First-principles data

## F-43m ZnSe host with chlorine incorporated at 1.56% of the selenium lattice positions (3.4×10²⁰ cm⁻³), periodic array of neutral dopants, at the undoped r2SCAN lattice, no spin-orbit coupling
LAK on r2SCAN geometries results
remark: not checked against measurements
calculated E_C − E_V of the undoped host: 2.322 eV